DFT results

Compound, Symmetry, Theory, Result
Ca3Au2Bi, Pnma, r²SCAN+rVV10, formation enthalpy -0.86 eV/atom
AgZnGaTe3, Cm, HSE06+D3, computed direct gap Eg^dir 1.07 eV; computed Eg (with SOC) 0.92 eV; mass per unit volume 6.04 g/cm3; decomposition energy ΔEd (compound minus competing phases) 18 meV atom⁻¹